crystal & space group & theory & result \\
\hline
Rb8O3I2 & C2/m & r²SCAN+rVV10 & mean Bader atomic volume of rubidium 30.4 Å3; mean Bader atomic volume of oxygen 22.6 Å3; mean Bader atomic volume of iodine 63.8 Å3 \\
intermetallic Sr$_7$Pd$_2$Ag$_2$ & Imm2, #44 & r²SCAN & mean Bader atomic volume of strontium 25.5 Å3; mean Bader atomic volume of palladium 50.8 Å3; mean Bader atomic volume of silver 51.6 Å3 \\
Zr4InGe7 & I-4m2 & r²SCAN & mean Bader atomic volume of zirconium 14.8 Å3; mean Bader atomic volume of indium 19.9 Å3; mean Bader atomic volume of germanium 20.7 Å3 \\
intermetallic Sc$_2$CoNi$_3$ & R$\bar{3}$m, #166 & r²SCAN & mean Bader atomic volume of scandium 10.7 Å3; mean Bader atomic volume of cobalt 14.8 Å3; mean Bader atomic volume of nickel 14.9 Å3 \\
mercury indium telluride (HgIn$_6$Te$_4$) & P$\bar{1}$, #2 & r²SCAN+rVV10 & mean Bader atomic volume of mercury 31.7 Å3; mean Bader atomic volume of indium 25.4 Å3; mean Bader atomic volume of tellurium 37.6 Å3 \\
intermetallic YPt$_2$Al$_2$ & P4/nmm, #129 & r²SCAN & mean Bader atomic volume of yttrium 15.4 Å3; mean Bader atomic volume of platinum 30.9 Å3; mean Bader atomic volume of aluminum 6.8 Å3 \\
rhodium selenide (RhSe) & R3m, #160 & r²SCAN & mean Bader atomic volume of rhodium 16.1 Å3; mean Bader atomic volume of selenium 19.7 Å3 \\
Sc2Ti4Ni3N3 & C2/c & r²SCAN & mean Bader atomic volume of scandium 10.6 Å3; mean Bader atomic volume of titanium 9.2 Å3; mean Bader atomic volume of nickel 18.2 Å3; mean Bader atomic volume of nitrogen 11.8 Å3 \\
K$_2$SrVB$_5$O$_{12}$ & P2$_1$, #4 & r²SCAN & mean Bader atomic volume of potassium 20.4 Å3; mean Bader atomic volume of strontium 16.8 Å3; mean Bader atomic volume of vanadium 7.9 Å3; mean Bader atomic volume of boron 1.4 Å3; mean Bader atomic volume of oxygen 16.5 Å3 \\
intermetallic Zr$_2$V$_2$Ru & I4/mmm, #139 & r²SCAN & mean Bader atomic volume of zirconium 15.0 Å3; mean Bader atomic volume of vanadium 16.7 Å3; mean Bader atomic volume of ruthenium 22.9 Å3 \\
SrSnOSe & Pnma & r²SCAN+rVV10 & mean Bader atomic volume of strontium 18.7 Å3; mean Bader atomic volume of tin 26.1 Å3; mean Bader atomic volume of oxygen 15.9 Å3; mean Bader atomic volume of selenium 35.2 Å3 \\
ordered Cs$_{0.5}$Li$_{0.5}$Cl & C2/c, #15 & r²SCAN+rVV10 & mean Bader atomic volume of cesium 38.5 Å3; mean Bader atomic volume of lithium 3.4 Å3; mean Bader atomic volume of chlorine 36.6 Å3 \\
scandium titanium indium carbide (Sc$_2$Ti$_4$In$_3$C$_3$) & C2/c, #15 & r²SCAN & mean Bader atomic volume of scandium 10.9 Å3; mean Bader atomic volume of titanium 10.4 Å3; mean Bader atomic volume of indium 27.9 Å3; mean Bader atomic volume of carbon 15.0 Å3 \\
strontium copper scandium selenide (SrCuScSe$_3$) & Cmcm, #63 & r²SCAN & mean Bader atomic volume of strontium 19.1 Å3; mean Bader atomic volume of copper 13.7 Å3; mean Bader atomic volume of scandium 10.8 Å3; mean Bader atomic volume of selenium 30.9 Å3 \\
MoO(SO$_4$) & P$\bar{1}$, #2 & r²SCAN+U & mean Bader atomic volume of molybdenum 11.3 Å3; mean Bader atomic volume of sulfur 3.4 Å3; mean Bader atomic volume of oxygen 14.7 Å3 \\
barium rhodium phosphide (BaRh$_4$P$_2$) & P4$_2$/mnm, #136 & r²SCAN & mean Bader atomic volume of barium 20.8 Å3; mean Bader atomic volume of rhodium 15.9 Å3; mean Bader atomic volume of phosphorus 14.9 Å3 \\
Mn$_2$O(PO$_4$) & C2/c, #15 & r²SCAN+U & mean Bader atomic volume of manganese 9.5 Å3; mean Bader atomic volume of phosphorus 2.7 Å3; mean Bader atomic volume of oxygen 13.7 Å3 \\
Ba(OH)Cl·4H$_2$O & P$\bar{1}$, #2 & r²SCAN+rVV10 & mean Bader atomic volume of barium 23.6 Å3; mean Bader atomic volume of oxygen 17.4 Å3; mean Bader atomic volume of hydrogen 2.2 Å3; mean Bader atomic volume of chlorine 34.5 Å3 \\
Li2BeI4 & I-42m & r²SCAN+rVV10 & mean Bader atomic volume of lithium 4.1 Å3; mean Bader atomic volume of beryllium 2.7 Å3; mean Bader atomic volume of iodine 55.2 Å3 \\
PbAl$_2$Se$_2$S$_2$ & Cccm, #66 & r²SCAN+rVV10 & mean Bader atomic volume of lead 25.3 Å3; mean Bader atomic volume of aluminum 5.6 Å3; mean Bader atomic volume of selenium 35.0 Å3; mean Bader atomic volume of sulfur 31.8 Å3 \\
SrCaAt4 & P2/m & r²SCAN+rVV10 & mean Bader atomic volume of strontium 20.8 Å3; mean Bader atomic volume of calcium 15.3 Å3; mean Bader atomic volume of astatine 58.8 Å3 \\
zirconium iron ruthenium boride (Zr$_2$FeRu$_5$B$_2$) & P4/mbm, #127 & r²SCAN & mean Bader atomic volume of zirconium 12.1 Å3; mean Bader atomic volume of iron 11.2 Å3; mean Bader atomic volume of ruthenium 16.2 Å3; mean Bader atomic volume of boron 7.8 Å3 \\
NaSr2TeO6 & P21/c & r²SCAN & mean Bader atomic volume of sodium 7.5 Å3; mean Bader atomic volume of strontium 16.9 Å3; mean Bader atomic volume of tellurium 8.2 Å3; mean Bader atomic volume of oxygen 15.1 Å3 \\
Sr$_2$Ni$_4$GeP$_3$ & P$\bar{4}$m2, #115 & r²SCAN & mean Bader atomic volume of strontium 16.1 Å3; mean Bader atomic volume of nickel 13.1 Å3; mean Bader atomic volume of germanium 16.4 Å3; mean Bader atomic volume of phosphorus 18.8 Å3 \\